InCdAsS [#160], Li_Cd center; DD-RSH-CAM; trap level Et − Ev (0/1-) 0.04 eV; trap depth Ec − Et (0/1-) 1.06 eV
WLi4O5 [#2], substitutional vanadium on the lithium site, lattice site 2i, frac. coords [0.07, 0.19, 0.7]; r2SCAN with HSE06 band edges (remark: further charges may be stable); 0–0 transition energy for electron capture starting from charge state +3 2.57 eV; Franck–Condon relaxation energy on electron trapping by the +3 charge state 1.08 eV; mean phonon energy ħω for electron capture at q = +3 70 meV; lower-bound estimate of the Huang–Rhys parameter S for electron trapping in charge state +3 15.4; classical barrier for nonradiative electron capture in the +3 charge state 0.52 eV; luminescence band maximum for radiative capture of an electron by the defect with charge +3 1.49 eV
Cs3Y2N9H18 [#167], (11-20)-oriented surface, top layer 2 H, then 2 H and 2 Cs, from the bulk band edges; HSE06; electron affinity 0.24 eV
cubic double perovskite barium yttrium tantalate, Zr_Y center, growth conditions giving the lowest defect formation energy; r2SCAN with HSE06 band edges (remark: The perfect crystal gains by a distortion that a defect or a carrier set off in another calculation, so it is probably unstable at 0 K, and these numbers are for the undistorted form); defect formation energy at the valence band maximum (q = +1) -4.24 eV; defect formation energy at the valence band maximum (q = 0) 0.72 eV